Calculated properties

With GGA-PBE, we obtain for cubic CoTbH3 (Pm-3m) a shear modulus G of 37 GPa and a Young modulus of 101 GPa. Calculations on monoclinic SbAsO3 (P21/c) with GGA-PBE yield a heat of formation of -1.2 eV per atom. Calculations on orthorhombic PdNa2S2 (Cmc21) with r2SCAN+rVV10 yield a cell volume per atom of 20 Å3/atom. Calculations on Li3CuO2(O2) (Cmcm) with GGA-PBE yield a magnetic moment per atom of 0.0 μB per atom. With r2SCAN+rVV10, we obtain for orthorhombic ZnO2H2 (Aea2) a calculated electronic band gap of 3.1 eV. With r2SCAN+rVV10, we obtain for tetragonal Ca2Ba2Sb2O (I4/mmm) a compression modulus of 45 GPa. With r²SCAN, we obtain for orthorhombic SnKI3 (Pnma) a volumetric mass density of 4.18 g cm⁻³, an energy relative to competing phases of 1 meV per atom and a crystal binding energy relative to isolated atoms of 2.58 eV per atom. With r²SCAN, we obtain for trigonal AlBeLuC2 (P3m1) a calculated electronic band gap of 0.6 eV.